DFT results

According to r2SCAN meta-GGA, a (011)-oriented surface of Ti2ZrO6 in P1, triclinic has a specific surface energy of 1.2 J/m².